Q: What does AM05 give for MgTl2SiTeSe3 in Cm?
A: The atomic volume is 28.2 A^3/atom.

Q: What does SOGGA give for SrZnBiSb in C2/m?
A: The calculated E_LUMO − E_HOMO is 0.000 eV.

Task: estimate the DFT-r2SCAN result for Cd substituting for Al (14-fold site) in LaCr4Al8 in C2/m (1 in 16) (remark: doubtful: it includes the strain energy of another functional's geometry).
Answer: substitution energy -1.00 eV

Task: estimate the DFT-HSE06 result for HfWC in P31m.
Answer: C33 493.1 GPa, C44 145.8 GPa and isotropic Poisson ratio (VRH) 0.277

Q: What does DFT-HSE06 give for a film with its surfaces parallel to the (100) planes of Ti2MoAl3 (slab thickness of about 8 Å, indexed in the ordered cell, Al atoms nearest the surface replaced with Ge)?
A: The calculated band gap Eg is 0.00 eV.

Task: estimate the DFT-r2SCAN result for the (010) surface of Ca6S5 in C2/m (11.9 Å film).
Answer: calculated band gap Eg 1.01 eV

Task: estimate the DFT-r2SCAN result for TiAu9 in C2/m.
Answer: density of states within about 0.4 eV of the Fermi energy 0.432 states/eV per atom

Task: estimate the DFT-PBEsol result for Co2NiAl in I-4m2.
Answer: density of states within about 0.2 eV of the Fermi energy 0.935 states/eV per atom, average band velocity magnitude at EF 2.210 10⁵ m/s, electron spin polarization in an energy window around EF -57.51 % and largest atomic spin magnetic moment 1.372 Bohr magnetons

Task: estimate the BEEF-vdW result for a neutral Ga interstitial in Ga6Al2N5P3 in Cm (calculated in a cell of 32 atoms).
Answer: density of states within about 0.4 eV of the Fermi energy 0.119 states/eV per atom

Q: What does r2SCAN+rVV10 give for Cu substituting for Ir (next to 6 Ir and 6 Ta) in Ta4Ir5 in I4/mmm (substitution level 1/15)?
A: The density of states within about 0.4 eV of the Fermi energy is 0.621 states/eV per atom.

Task: estimate the DFT-HSE06 result for the (100) surface plane of SnTe5 in P2/m (21.9 Å thick film) (remark: doubtful: it includes the strain energy of another functional's geometry).
Answer: surface energy σ 0.27 J m⁻²

Q: What does DFT-HSE06 give for La substituting for Ca in Ca2Pt7GaSi3 in I-4m2 (substitution level 1/4)?
A: The density of states within about 0.4 eV of the Fermi energy is 0.260 states/eV per atom.

Q: What does TM give for the neutral Mg vacancy (7-fold site) in Mg8Pd2Sn3 in Cmmm (26-site supercell, all Δμ = 0 relative to the elemental phases) (remark: doubtful: it includes the strain energy of another functional's geometry)?
A: The formation energy is 1.42 eV.

Q: What does DFT-PBEsol give for Ni2ZrGe2 in P4/nmm?
A: The formation energy is -0.63 eV per atom.

Q: What does rVV10 give for Bi substituting for Se (next to 3 Hf) in HfZrSe2Te2 in P-3m1 (substitution level 1/16)?
A: The density of states within about 0.4 eV of the Fermi energy is 0.272 states/eV per atom.

Q: What does MS-B86bl give for the (100) surface plane of CdZn4S4Se in I-4m2 (7.8 Å thick film)?
A: The ionisation energy is 5.83 eV.